Relaxed structures from a DFT study of these cases, among others:
- the reaction 1/2 O2(g) → O(surface) on initially bare NiAl(110), after adsorbing 1.1 O per nm²
- the reaction O(g) → O(surface) on initially bare NiAl(110), after adsorbing 1.1 O per nm²
- the reaction H2O(g) → O(surface) + H2(g) on initially bare NiAl(110), after adsorbing 1.1 O per nm²
- the removal of one surface atom as Ni(g) on initially bare NiAl(110), after adsorbing 1.1 O per nm²
- the removal of one surface atom as NiO(g) on initially bare NiAl(110), after adsorbing 1.1 O per nm²
- the removal of one surface atom as AlO(g) on initially bare NiAl(110), after adsorbing 1.1 O per nm²
- the removal of one surface atom as Ni(g) on bare NiAl(110)
- the reaction 1/2 O2(g) → O(surface) on initially bare NiAl(110), after adsorbing 4.3 O per nm²

They can include metastable forms and reference structures, such as a clean host or a free molecule. Learned potentials proposed many of the starting structures, and made any amorphous part.

The surface at one coverage (Al32Ni32O), relaxed in r2SCAN+rVV10 with the first 32 atoms held:
65
Lattice="11.4299 0 0 -5.7149 8.0822 0 0 0 26" pbc="T T F"
Al 1.429 0 2
Al 4.286 0 2
Al 7.144 0 2
Al 10.001 0 2
Ni 0 2.021 2
Ni 2.857 2.021 2
Ni 5.715 2.021 2
Ni 8.572 2.021 2
Al -1.429 4.041 2
Al 1.429 4.041 2
Al 4.286 4.041 2
Al 7.144 4.041 2
Ni -2.857 6.062 2
Ni 0 6.062 2
Ni 2.857 6.062 2
Ni 5.715 6.062 2
Ni 0 0 4.021
Ni 2.857 0 4.021
Ni 5.715 0 4.021
Ni 8.572 0 4.021
Al -1.429 2.021 4.021
Al 1.429 2.021 4.021
Al 4.286 2.021 4.021
Al 7.144 2.021 4.021
Ni -2.857 4.041 4.021
Ni 0 4.041 4.021
Ni 2.858 4.041 4.021
Ni 5.715 4.041 4.021
Al -4.286 6.062 4.021
Al -1.429 6.062 4.021
Al 1.429 6.062 4.021
Al 4.286 6.062 4.021
Al 1.424 0.011 6.036
Al 4.29 0.011 6.036
Al 7.147 0.003 6.028
Al 9.998 0.002 6.027
Ni -0.031 2.039 6.039
Ni 2.857 2.024 6.019
Ni 5.746 2.039 6.04
Ni 8.572 2.011 5.997
Al -1.436 4.049 6.046
Al 1.432 4.04 6.018
Al 4.283 4.04 6.018
Al 7.151 4.049 6.046
Ni 2.857 6.045 6.002
Ni 0.009 6.069 5.999
Ni 5.706 6.069 5.999
Ni -2.857 6.052 6.055
Ni -0.019 0.031 7.942
Ni 2.858 0.036 7.942
Ni 5.734 0.031 7.942
Ni 0.039 4.065 7.911
Ni 2.857 4.051 7.929
Ni 5.676 4.065 7.911
Ni 2.858 8.01 7.896
Ni -2.858 4.19 7.99
Al -4.32 6.123 8.126
Al -1.395 6.123 8.126
Al 1.426 6.068 8.139
Al 4.289 6.067 8.14
Al -1.426 2.018 8.214
Al 1.424 2.041 8.151
Al 4.291 2.041 8.151
Al 7.14 2.017 8.214
O 8.572 2.596 9.134

A gas (NiO, net moment 2 μB), relaxed in r2SCAN+rVV10:
2
NiO
Ni 0.046 0.028 -0.797
O -0.046 -0.028 0.797

The surface at one coverage (Al32Ni32O4), relaxed in r2SCAN+rVV10 with the first 32 atoms held:
68
Lattice="11.4299 0 0 -5.7149 8.0822 0 0 0 26" pbc="T T F"
Al 1.429 0 2
Al 4.286 0 2
Al 7.144 0 2
Al 10.001 0 2
Ni 0 2.021 2
Ni 2.857 2.021 2
Ni 5.715 2.021 2
Ni 8.572 2.021 2
Al -1.429 4.041 2
Al 1.429 4.041 2
Al 4.286 4.041 2
Al 7.144 4.041 2
Ni -2.857 6.062 2
Ni 0 6.062 2
Ni 2.857 6.062 2
Ni 5.715 6.062 2
Ni 0 0 4.021
Ni 2.857 0 4.021
Ni 5.715 0 4.021
Ni 8.572 0 4.021
Al -1.429 2.021 4.021
Al 1.429 2.021 4.021
Al 4.286 2.021 4.021
Al 7.144 2.021 4.021
Ni -2.857 4.041 4.021
Ni 0 4.041 4.021
Ni 2.858 4.041 4.021
Ni 5.715 4.041 4.021
Al -4.286 6.062 4.021
Al -1.429 6.062 4.021
Al 1.429 6.062 4.021
Al 4.286 6.062 4.021
Al 1.429 0.005 6.023
Al 4.286 0.005 6.023
Al 7.144 0.005 6.023
Al 10.001 0.005 6.023
Ni 0 2.013 6.022
Ni 2.857 2.014 6.022
Ni 5.715 2.013 6.022
Ni 8.572 2.014 6.022
Al -1.429 4.067 6.001
Al 1.429 4.067 6.002
Al 4.286 4.067 6.002
Al 7.144 4.067 6.002
Ni -2.857 6.081 6.057
Ni 0 6.081 6.057
Ni 2.858 6.081 6.057
Ni 5.715 6.081 6.057
Ni 0 0.21 7.923
Ni 2.857 0.21 7.923
Ni 5.715 0.21 7.923
Ni 8.572 0.21 7.923
Ni -2.857 4.047 7.876
Ni 0 4.046 7.876
Ni 2.857 4.047 7.876
Ni 5.715 4.046 7.876
Al -1.429 2.138 8.122
Al 1.429 2.138 8.122
Al 4.286 2.138 8.122
Al 7.144 2.138 8.122
Al -1.429 6.034 8.412
Al 1.429 6.034 8.411
Al 4.286 6.034 8.411
Al 7.143 6.034 8.411
O -2.858 6.802 9.134
O 0 6.802 9.134
O 2.857 6.802 9.134
O 5.715 6.802 9.134

The surface at one coverage (Al32Ni32O8, net moment 1.1 μB), relaxed in r2SCAN+rVV10 with the first 32 atoms held:
72
Lattice="11.4299 0 0 -5.7149 8.0822 0 0 0 26" pbc="T T F"
Al 1.429 0 2
Al 4.286 0 2
Al 7.144 0 2
Al 10.001 0 2
Ni 0 2.021 2
Ni 2.857 2.021 2
Ni 5.715 2.021 2
Ni 8.572 2.021 2
Al -1.429 4.041 2
Al 1.429 4.041 2
Al 4.286 4.041 2
Al 7.144 4.041 2
Ni -2.857 6.062 2
Ni 0 6.062 2
Ni 2.857 6.062 2
Ni 5.715 6.062 2
Ni 0 0 4.021
Ni 2.857 0 4.021
Ni 5.715 0 4.021
Ni 8.572 0 4.021
Al -1.429 2.021 4.021
Al 1.429 2.021 4.021
Al 4.286 2.021 4.021
Al 7.144 2.021 4.021
Ni -2.857 4.041 4.021
Ni 0 4.041 4.021
Ni 2.858 4.041 4.021
Ni 5.715 4.041 4.021
Al -4.286 6.062 4.021
Al -1.429 6.062 4.021
Al 1.429 6.062 4.021
Al 4.286 6.062 4.021
Ni 5.728 1.963 5.911
Ni 5.751 6.059 5.882
Ni 1.401 0.025 5.976
Ni 2.888 1.974 6.026
Ni 8.476 1.995 5.968
Ni 0.066 2.139 5.963
Al -1.489 4.017 5.961
Ni -0.049 6.026 6.015
Ni 2.994 6.141 6.018
Al -1.45 8.048 5.955
Al 1.403 8.004 6.006
Al 4.32 4.035 6.15
Al 7.111 4.027 6.14
Al 1.507 4.126 6.142
Al 10.218 0.064 6.181
Ni -2.981 6.033 6.186
Ni -2.633 8.047 7.844
Ni 2.835 8.039 7.808
Ni 5.681 0.018 7.921
Ni 9.946 1.948 7.881
Ni -0.149 3.947 7.867
Al 1.34 1.83 8.016
Ni -2.692 4.018 7.974
O 4.431 4.038 7.984
Ni 1.325 6.051 7.979
Al -4.621 6.589 8.034
Al -1.333 6.037 8.15
Al 7.337 2.022 8.211
Al 4.091 2.331 8.382
Al 3.884 5.688 8.378
O 1.146 0.216 8.829
O 5.705 1.745 8.886
O 5.328 6.419 9.129
O 2.508 2.605 9.249
Al 10.786 0.127 9.358
O 2.53 5.507 9.492
Al 1.587 4.077 9.713
Al -0.92 2.811 10.076
O 10.446 1.187 10.66
O 0.277 3.819 10.775

The surface at one coverage (Al32Ni32O8), relaxed in r2SCAN+rVV10 with the first 32 atoms held:
72
Lattice="11.4299 0 0 -5.7149 8.0822 0 0 0 26" pbc="T T F"
Al 1.429 0 2
Al 4.286 0 2
Al 7.144 0 2
Al 10.001 0 2
Ni 0 2.021 2
Ni 2.857 2.021 2
Ni 5.715 2.021 2
Ni 8.572 2.021 2
Al -1.429 4.041 2
Al 1.429 4.041 2
Al 4.286 4.041 2
Al 7.144 4.041 2
Ni -2.857 6.062 2
Ni 0 6.062 2
Ni 2.857 6.062 2
Ni 5.715 6.062 2
Ni 0 0 4.021
Ni 2.857 0 4.021
Ni 5.715 0 4.021
Ni 8.572 0 4.021
Al -1.429 2.021 4.021
Al 1.429 2.021 4.021
Al 4.286 2.021 4.021
Al 7.144 2.021 4.021
Ni -2.857 4.041 4.021
Ni 0 4.041 4.021
Ni 2.858 4.041 4.021
Ni 5.715 4.041 4.021
Al -4.286 6.062 4.021
Al -1.429 6.062 4.021
Al 1.429 6.062 4.021
Al 4.286 6.062 4.021
Ni 1.429 0.046 5.83
Ni 5.802 2.06 5.946
Ni 8.485 2.06 5.946
Al 1.429 3.965 5.947
Ni 4.426 0.034 5.978
Ni 9.861 0.034 5.978
Ni -0.043 2.001 5.997
Ni 2.901 2.001 5.997
Ni 0.056 5.955 5.975
Ni 2.801 5.955 5.975
Al -1.503 4.05 6.125
Al 4.361 4.05 6.125
Al 7.144 4.081 6.126
Ni -2.867 6.1 6.062
Ni 5.724 6.1 6.062
Ni 1.429 8.023 6.093
Ni 0.101 0.075 7.703
Ni 2.757 0.075 7.703
Ni 0.119 3.955 7.832
Ni 2.739 3.955 7.832
Al -1.184 6.623 7.839
Al 4.041 6.623 7.839
Al 4.346 1.793 7.939
Al 9.942 1.794 7.939
Al 7.144 1.578 7.956
Al 1.429 2.004 8.126
Al -4.286 6.263 8.086
Al 1.429 6.034 8.26
O 5.72 1.492 9.064
O 8.568 1.492 9.065
O 0.035 6.788 9.143
O 2.823 6.787 9.143
Al -2.855 7.731 9.928
Al 5.712 7.73 9.928
O -4.286 6.664 10.078
Al 5.674 0.124 10.33
Al 8.614 0.124 10.33
O 4.087 0.022 10.999
O 10.2 0.021 10.999
O 7.144 0.183 11.154

The surface at one coverage (Al32Ni32O12, net moment 0.6 μB), relaxed in r2SCAN+rVV10 with the first 32 atoms held:
76
Lattice="11.4299 0 0 -5.7149 8.0822 0 0 0 26" pbc="T T F"
Al 1.429 0 2
Al 4.286 0 2
Al 7.144 0 2
Al 10.001 0 2
Ni 0 2.021 2
Ni 2.857 2.021 2
Ni 5.715 2.021 2
Ni 8.572 2.021 2
Al -1.429 4.041 2
Al 1.429 4.041 2
Al 4.286 4.041 2
Al 7.144 4.041 2
Ni -2.857 6.062 2
Ni 0 6.062 2
Ni 2.857 6.062 2
Ni 5.715 6.062 2
Ni 0 0 4.021
Ni 2.857 0 4.021
Ni 5.715 0 4.021
Ni 8.572 0 4.021
Al -1.429 2.021 4.021
Al 1.429 2.021 4.021
Al 4.286 2.021 4.021
Al 7.144 2.021 4.021
Ni -2.857 4.041 4.021
Ni 0 4.041 4.021
Ni 2.858 4.041 4.021
Ni 5.715 4.041 4.021
Al -4.286 6.062 4.021
Al -1.429 6.062 4.021
Al 1.429 6.062 4.021
Al 4.286 6.062 4.021
Ni 2.965 1.978 5.889
Al 1.451 3.942 5.945
Ni 2.967 5.987 5.882
Ni 9.955 0.02 6.028
Ni 1.154 0.212 5.964
Ni -0.249 2.145 6.05
Ni 5.773 2.066 5.953
Ni 8.515 2.075 6.04
Ni 0.059 5.981 6.013
Ni 5.716 6.098 5.973
Ni -2.981 6.2 6.041
Al -1.577 4.15 6.091
Al 7.121 4.106 6.128
Ni 1.498 8.017 6.09
Ni -1.203 8.064 6.057
Al 4.37 4.063 6.158
Ni -2.972 8.08 7.555
Ni 1.496 1.94 7.801
Ni 2.703 3.909 7.845
Ni 0.088 4.141 7.798
Al 1.752 6.184 7.773
Al 6.891 1.444 7.939
Al -1.33 6.402 7.937
Al 4.115 1.825 7.959
Al 6.156 7.354 8.055
Al 9.683 1.777 8.215
O 10.479 0.247 8.701
O 5.468 1.42 9.081
O -0.927 3.071 9.118
O 8.149 1.389 9.189
O 2.105 6.622 9.437
O -0.726 6.634 9.594
O -4.81 7.148 9.846
Al 2.126 0.446 9.947
Al 0.57 3.086 10.059
Al 8.145 0.059 10.397
Al 11.003 0.133 10.442
Al 5.036 0.225 10.351
Al 0.734 6.084 10.479
O 0.768 1.452 10.703
O 3.497 0.565 10.946
O 0.812 4.485 11.004
O 0.827 7.81 11.189
O 9.57 0.002 11.319

The surface at one coverage (Al32Ni32O12, net moment 1 μB), relaxed in r2SCAN+rVV10 with the first 32 atoms held:
76
Lattice="11.4299 0 0 -5.7149 8.0822 0 0 0 26" pbc="T T F"
Al 1.429 0 2
Al 4.286 0 2
Al 7.144 0 2
Al 10.001 0 2
Ni 0 2.021 2
Ni 2.857 2.021 2
Ni 5.715 2.021 2
Ni 8.572 2.021 2
Al -1.429 4.041 2
Al 1.429 4.041 2
Al 4.286 4.041 2
Al 7.144 4.041 2
Ni -2.857 6.062 2
Ni 0 6.062 2
Ni 2.857 6.062 2
Ni 5.715 6.062 2
Ni 0 0 4.021
Ni 2.857 0 4.021
Ni 5.715 0 4.021
Ni 8.572 0 4.021
Al -1.429 2.021 4.021
Al 1.429 2.021 4.021
Al 4.286 2.021 4.021
Al 7.144 2.021 4.021
Ni -2.857 4.041 4.021
Ni 0 4.041 4.021
Ni 2.858 4.041 4.021
Ni 5.715 4.041 4.021
Al -4.286 6.062 4.021
Al -1.429 6.062 4.021
Al 1.429 6.062 4.021
Al 4.286 6.062 4.021
Ni 3.006 1.997 5.89
Al 1.457 3.915 5.914
Ni 2.808 5.949 5.896
Ni 0.092 5.998 5.937
Ni 4.526 0.008 6.041
Ni 9.936 0.006 6.03
Ni 1.184 0.287 5.968
Ni 5.767 2.103 5.96
Ni 8.494 2.125 6.047
Ni 5.779 6.131 5.957
Al 7.12 4.135 6.129
Al -1.584 4.194 6.134
Ni -3 6.255 6.063
Ni 1.477 8.046 6.08
Ni -0.305 2.181 6.167
Al 4.372 4.118 6.156
Ni 2.785 0.07 7.58
Ni 0.171 4.135 7.718
Ni 1.539 2.039 7.822
Ni 2.704 4.091 7.826
Al -1.233 6.479 7.836
Al 6.889 1.505 7.944
Al 4.104 1.96 7.996
Al 3.19 6.566 8.019
Al -5.193 7.477 8.081
Al 9.731 1.634 8.191
O 4.44 7.874 8.173
O 5.483 1.542 9.1
O 8.175 1.315 9.152
O -0.439 6.733 9.373
O -0.76 2.145 9.604
O 2.518 6.647 9.627
O -5.002 7.584 9.871
Al 2.227 0.538 10.044
Al 0.792 3.059 9.968
Al 5.163 0.225 10.285
Al 0.954 6.137 10.294
Al 8.279 0.156 10.534
Al -0.304 0.762 10.721
O 0.788 4.545 10.791
O 3.635 0.331 10.96
O 1.212 1.676 11.034
O 0.938 7.822 11.139
O 9.683 0.297 11.461

The surface at one coverage (Al32Ni32O16, net moment 3.2 μB), relaxed in r2SCAN+rVV10 with the first 32 atoms held:
80
Lattice="11.4299 0 0 -5.7149 8.0822 0 0 0 26" pbc="T T F"
Al 1.429 0 2
Al 4.286 0 2
Al 7.144 0 2
Al 10.001 0 2
Ni 0 2.021 2
Ni 2.857 2.021 2
Ni 5.715 2.021 2
Ni 8.572 2.021 2
Al -1.429 4.041 2
Al 1.429 4.041 2
Al 4.286 4.041 2
Al 7.144 4.041 2
Ni -2.857 6.062 2
Ni 0 6.062 2
Ni 2.857 6.062 2
Ni 5.715 6.062 2
Ni 0 0 4.021
Ni 2.857 0 4.021
Ni 5.715 0 4.021
Ni 8.572 0 4.021
Al -1.429 2.021 4.021
Al 1.429 2.021 4.021
Al 4.286 2.021 4.021
Al 7.144 2.021 4.021
Ni -2.857 4.041 4.021
Ni 0 4.041 4.021
Ni 2.858 4.041 4.021
Ni 5.715 4.041 4.021
Al -4.286 6.062 4.021
Al -1.429 6.062 4.021
Al 1.429 6.062 4.021
Al 4.286 6.062 4.021
Ni 0 1.782 5.89
Ni 2.857 1.781 5.89
Ni 5.715 1.781 5.89
Ni 8.572 1.781 5.89
Ni -1.429 3.933 5.993
Ni 1.429 3.933 5.993
Ni 4.286 3.933 5.993
Ni 7.144 3.933 5.993
Ni -2.858 5.896 5.988
Ni 0 5.895 5.988
Ni 2.857 5.896 5.988
Ni 5.715 5.896 5.988
Ni -4.286 7.87 6.057
Ni -1.429 7.87 6.057
Ni 1.428 7.87 6.057
Ni 4.286 7.87 6.057
Al -1.429 2.166 7.63
Al 1.428 2.166 7.63
Al 4.286 2.167 7.63
Al 7.143 2.166 7.63
Al -2.858 7.736 8.083
Al 0 7.736 8.084
Al 2.857 7.736 8.083
Al 5.715 7.736 8.084
Al -1.429 4.984 8.229
Al 1.428 4.984 8.229
Al 4.286 4.984 8.229
Al 7.143 4.984 8.229
O -2.858 5.989 8.766
O -0.001 5.989 8.766
O 2.857 5.989 8.766
O 5.714 5.989 8.766
O 1.428 0.652 8.891
O 4.286 0.653 8.891
O 7.143 0.652 8.891
O 10.001 0.653 8.891
O -1.428 3.324 9.018
O 1.428 3.324 9.018
O 4.286 3.324 9.018
O 7.143 3.324 9.018
Al -1.43 2.042 10.352
Al 1.428 2.042 10.352
Al 4.285 2.042 10.352
Al 7.143 2.042 10.352
O -0.001 1.9 11.172
O 2.857 1.9 11.172
O 5.714 1.9 11.172
O 8.572 1.9 11.172

The surface at one coverage (Al32Ni32O16, net moment 3.2 μB), relaxed in r2SCAN+rVV10 with the first 32 atoms held:
80
Lattice="11.4299 0 0 -5.7149 8.0822 0 0 0 26" pbc="T T F"
Al 1.429 0 2
Al 4.286 0 2
Al 7.144 0 2
Al 10.001 0 2
Ni 0 2.021 2
Ni 2.857 2.021 2
Ni 5.715 2.021 2
Ni 8.572 2.021 2
Al -1.429 4.041 2
Al 1.429 4.041 2
Al 4.286 4.041 2
Al 7.144 4.041 2
Ni -2.857 6.062 2
Ni 0 6.062 2
Ni 2.857 6.062 2
Ni 5.715 6.062 2
Ni 0 0 4.021
Ni 2.857 0 4.021
Ni 5.715 0 4.021
Ni 8.572 0 4.021
Al -1.429 2.021 4.021
Al 1.429 2.021 4.021
Al 4.286 2.021 4.021
Al 7.144 2.021 4.021
Ni -2.857 4.041 4.021
Ni 0 4.041 4.021
Ni 2.858 4.041 4.021
Ni 5.715 4.041 4.021
Al -4.286 6.062 4.021
Al -1.429 6.062 4.021
Al 1.429 6.062 4.021
Al 4.286 6.062 4.021
Ni 0 1.803 5.893
Ni 2.858 1.808 5.892
Ni 5.715 1.807 5.892
Ni 8.572 1.803 5.893
Ni -1.429 3.955 5.991
Ni 1.427 3.955 5.991
Ni 4.286 3.957 5.991
Ni 7.146 3.955 5.992
Ni -2.856 5.919 5.987
Ni -0.001 5.919 5.987
Ni 2.856 5.918 5.987
Ni 5.717 5.919 5.987
Ni -4.284 7.893 6.058
Ni -1.429 7.894 6.059
Ni 1.426 7.893 6.058
Ni 4.286 7.89 6.057
Al -1.429 2.193 7.632
Al 1.428 2.193 7.632
Al 4.286 2.193 7.633
Al 7.143 2.193 7.633
Al -2.858 7.766 8.087
Al 0 7.766 8.087
Al 2.857 7.766 8.084
Al 5.714 7.766 8.084
Al -1.43 5.014 8.229
Al 1.428 5.014 8.229
Al 4.285 5.015 8.228
Al 7.143 5.015 8.23
O -2.858 6.019 8.768
O -0.001 6.019 8.767
O 2.857 6.019 8.766
O 5.714 6.019 8.766
O 1.428 0.682 8.895
O 4.286 0.684 8.895
O 7.143 0.683 8.895
O 10 0.683 8.894
O -1.429 3.355 9.017
O 1.427 3.355 9.017
O 4.286 3.356 9.017
O 7.143 3.355 9.017
Al -1.43 2.074 10.354
Al 1.428 2.074 10.354
Al 4.285 2.076 10.354
Al 7.143 2.075 10.354
O -0.001 1.932 11.174
O 2.857 1.934 11.174
O 5.714 1.935 11.174
O 8.572 1.932 11.174

The surface at one coverage (Al32Ni32O24, net moment 6.6 μB), relaxed in r2SCAN+rVV10 with the first 32 atoms held:
88
Lattice="11.4299 0 0 -5.7149 8.0822 0 0 0 26" pbc="T T F"
Al 1.429 0 2
Al 4.286 0 2
Al 7.144 0 2
Al 10.001 0 2
Ni 0 2.021 2
Ni 2.857 2.021 2
Ni 5.715 2.021 2
Ni 8.572 2.021 2
Al -1.429 4.041 2
Al 1.429 4.041 2
Al 4.286 4.041 2
Al 7.144 4.041 2
Ni -2.857 6.062 2
Ni 0 6.062 2
Ni 2.857 6.062 2
Ni 5.715 6.062 2
Ni 0 0 4.021
Ni 2.857 0 4.021
Ni 5.715 0 4.021
Ni 8.572 0 4.021
Al -1.429 2.021 4.021
Al 1.429 2.021 4.021
Al 4.286 2.021 4.021
Al 7.144 2.021 4.021
Ni -2.857 4.041 4.021
Ni 0 4.041 4.021
Ni 2.858 4.041 4.021
Ni 5.715 4.041 4.021
Al -4.286 6.062 4.021
Al -1.429 6.062 4.021
Al 1.429 6.062 4.021
Al 4.286 6.062 4.021
Ni -1.429 3.918 5.828
Ni 1.429 3.918 5.828
Ni 4.286 3.918 5.828
Ni 7.144 3.918 5.828
Ni -2.857 5.855 5.867
Ni 0 5.855 5.867
Ni 2.857 5.855 5.867
Ni 5.715 5.855 5.867
Ni 0 1.826 5.981
Ni 2.858 1.826 5.981
Ni 5.715 1.826 5.981
Ni 8.572 1.826 5.981
Ni -4.286 7.829 6.17
Ni -1.429 7.829 6.17
Ni 1.429 7.829 6.17
Ni 4.286 7.829 6.17
Al 0 3.874 7.813
Al 2.857 3.874 7.813
Al 5.715 3.874 7.813
Al 8.572 3.874 7.813
O 0 2.102 8.012
O 2.857 2.102 8.012
O 5.715 2.102 8.012
O 8.572 2.102 8.012
O -4.286 7.609 8.098
O -1.428 7.609 8.098
O 1.428 7.609 8.098
O 4.286 7.609 8.098
O -1.429 4.6 8.622
O 1.429 4.6 8.622
O 4.286 4.6 8.622
O 7.144 4.6 8.622
Al 1.429 1.129 8.972
Al 4.286 1.129 8.972
Al 7.144 1.129 8.972
Al 10.001 1.129 8.972
Al -4.286 6.281 9.29
Al -1.429 6.281 9.29
Al 1.429 6.281 9.29
Al 4.286 6.281 9.29
O 0 0.967 10.095
O 2.857 0.967 10.096
O 5.715 0.967 10.095
O 8.572 0.967 10.096
O -2.858 6.406 10.256
O 0 6.406 10.256
O 2.857 6.406 10.256
O 5.715 6.406 10.256
Al -2.857 7.869 11.498
Al 0 7.869 11.498
Al 2.857 7.869 11.498
Al 5.715 7.869 11.498
O -4.286 7.85 12.327
O -1.429 7.85 12.327
O 1.429 7.85 12.327
O 4.286 7.85 12.327

The surface at one coverage (Al32Ni32O24, net moment 6.6 μB), relaxed in r2SCAN+rVV10 with the first 32 atoms held:
88
Lattice="11.4299 0 0 -5.7149 8.0822 0 0 0 26" pbc="T T F"
Al 1.429 0 2
Al 4.286 0 2
Al 7.144 0 2
Al 10.001 0 2
Ni 0 2.021 2
Ni 2.857 2.021 2
Ni 5.715 2.021 2
Ni 8.572 2.021 2
Al -1.429 4.041 2
Al 1.429 4.041 2
Al 4.286 4.041 2
Al 7.144 4.041 2
Ni -2.857 6.062 2
Ni 0 6.062 2
Ni 2.857 6.062 2
Ni 5.715 6.062 2
Ni 0 0 4.021
Ni 2.857 0 4.021
Ni 5.715 0 4.021
Ni 8.572 0 4.021
Al -1.429 2.021 4.021
Al 1.429 2.021 4.021
Al 4.286 2.021 4.021
Al 7.144 2.021 4.021
Ni -2.857 4.041 4.021
Ni 0 4.041 4.021
Ni 2.858 4.041 4.021
Ni 5.715 4.041 4.021
Al -4.286 6.062 4.021
Al -1.429 6.062 4.021
Al 1.429 6.062 4.021
Al 4.286 6.062 4.021
Ni -1.429 3.924 5.828
Ni 1.429 3.924 5.828
Ni 4.286 3.924 5.828
Ni 7.144 3.924 5.828
Ni -2.857 5.861 5.867
Ni 0 5.861 5.867
Ni 2.858 5.862 5.867
Ni 5.715 5.861 5.867
Ni 0 1.833 5.98
Ni 2.858 1.833 5.98
Ni 5.715 1.833 5.98
Ni 8.572 1.833 5.98
Ni -4.286 7.834 6.17
Ni -1.429 7.834 6.17
Ni 1.429 7.834 6.169
Ni 4.286 7.834 6.169
Al 0 3.875 7.812
Al 2.857 3.875 7.812
Al 5.715 3.875 7.812
Al 8.572 3.875 7.812
O 0 2.104 8.013
O 2.857 2.104 8.013
O 5.715 2.104 8.013
O 8.572 2.104 8.013
O -4.286 7.611 8.097
O -1.429 7.611 8.097
O 1.429 7.611 8.097
O 4.286 7.611 8.097
O -1.429 4.602 8.621
O 1.428 4.602 8.621
O 4.286 4.602 8.621
O 7.143 4.602 8.621
Al 1.429 1.131 8.972
Al 4.286 1.131 8.972
Al 7.144 1.131 8.972
Al 10.001 1.131 8.972
Al -4.286 6.283 9.289
Al -1.429 6.283 9.289
Al 1.429 6.283 9.289
Al 4.286 6.283 9.289
O 0 0.969 10.095
O 2.858 0.969 10.095
O 5.715 0.969 10.095
O 8.573 0.969 10.095
O -2.858 6.408 10.255
O 0 6.408 10.254
O 2.857 6.408 10.254
O 5.715 6.408 10.254
Al -2.857 7.87 11.498
Al 0 7.87 11.498
Al 2.857 7.87 11.498
Al 5.715 7.87 11.498
O -4.286 7.851 12.327
O -1.429 7.851 12.327
O 1.429 7.851 12.327
O 4.286 7.851 12.327

The surface at one coverage (Al32Ni32O24, net moment 8.2 μB), relaxed in r2SCAN+rVV10 with the first 32 atoms held:
88
Lattice="11.4299 0 0 -5.7149 8.0822 0 0 0 26" pbc="T T F"
Al 1.429 0 2
Al 4.286 0 2
Al 7.144 0 2
Al 10.001 0 2
Ni 0 2.021 2
Ni 2.857 2.021 2
Ni 5.715 2.021 2
Ni 8.572 2.021 2
Al -1.429 4.041 2
Al 1.429 4.041 2
Al 4.286 4.041 2
Al 7.144 4.041 2
Ni -2.857 6.062 2
Ni 0 6.062 2
Ni 2.857 6.062 2
Ni 5.715 6.062 2
Ni 0 0 4.021
Ni 2.857 0 4.021
Ni 5.715 0 4.021
Ni 8.572 0 4.021
Al -1.429 2.021 4.021
Al 1.429 2.021 4.021
Al 4.286 2.021 4.021
Al 7.144 2.021 4.021
Ni -2.857 4.041 4.021
Ni 0 4.041 4.021
Ni 2.858 4.041 4.021
Ni 5.715 4.041 4.021
Al -4.286 6.062 4.021
Al -1.429 6.062 4.021
Al 1.429 6.062 4.021
Al 4.286 6.062 4.021
Ni 2.818 1.62 5.809
Ni 5.539 1.751 5.865
Ni 1.512 3.72 5.915
Ni 4.294 3.916 5.921
Ni 5.808 5.751 5.892
Ni 2.765 5.872 5.911
Ni -4.363 7.811 5.912
Ni -1.439 7.768 5.889
Ni -0.026 1.713 6.006
Ni 8.829 1.655 5.993
Ni -1.424 3.802 6.037
Ni -2.946 5.726 5.984
Ni 0.066 5.749 6.044
Ni 4.414 7.662 5.98
Ni 7.125 3.62 6.113
Ni 1.346 7.993 6.061
O -1.296 2.449 7.425
Al 3.101 2.867 7.708
O -3.367 6.181 7.832
O 4.327 4.069 7.851
O 0.055 5.545 7.981
Al 2.931 7.432 7.971
Al -2.728 7.847 8.044
O 7.274 0.442 8.081
O 7.052 3.406 8.089
Al 5.891 7.389 8.127
O 3.779 1.396 8.379
O 10.097 0.072 8.773
O 1.428 0.35 8.869
O 1.886 3.291 8.929
Al 7.101 1.911 9.013
Al 7.38 4.918 8.969
Al 1.337 4.965 9.037
O 2.781 5.988 9.044
Al 10.079 1.816 9.086
O 5.845 5.896 9.133
Al 4.304 5.053 9.272
Al -1.056 5.736 9.353
O -1.607 7.367 9.527
O -2.388 4.688 9.649
Al 1.525 1.795 9.874
Al 4.318 0.946 10.004
O 8.59 2.084 9.989
O 5.821 1.776 10.272
O -0.109 2.264 10.281
O 0.235 5.096 10.424
O 4.144 4.079 10.698
O 2.931 1.547 10.923
O 7.01 4.118 10.931
Al 8.674 3.59 11.003
Al 5.601 3.239 11.382
Al 0.021 3.684 11.541
Al 3.183 3.041 11.962
O 1.565 3.455 12.218
O -1.557 3.683 12.183
O 4.693 2.742 12.745
